First-principles data

reaction Ru(cymene)(chd)* → Ru(cymene)* + chd* on Ru(0001) precovered with 5.0 O per nm², 1.59 nm² cell, chd: 1,3-cyclohexadiene, cymene: p-cymene; optB88-vdW//rev-vdW-DF2 (remark: the same calculation in rev-vdW-DF2 missed its lab check on clean surfaces' barriers; the barrier may be too high, as the path starts above the reactants' lowest state; the path may rise further; any barrier to entering the layer is left out; only an estimate, as no saddle converged); energy of the transition state relative to the gas-phase reactant: -0.11 eV
(CH₃)₂NNH₂* → CH₃N(CH₂)NH₂* + H* on Ir(111) precovered with 2.9 PF₃/nm², 1.03 nm² cell; optB88-vdW//rev-vdW-DF2 (remark: the same calculation in rev-vdW-DF2 missed its lab check on clean surfaces' barriers; any barrier to entering the layer is left out); energy of the transition state relative to the gas-phase reactant: -1.00 eV